Calculated properties

We ran rev-vdW-DF2 on SiH3N(C(CH3)(NCH(CH3)2))(CH(CH3)2) adsorbed on Ni/Si-terminated NiSi(010) (axes b < a < c) (remark: a lower, chelated state may have been missed) and found that its length of the N–Si bond in the adsorbed state is 1.75 Å and its longest Si-H bond length in the adsorbate is 1.77 Å.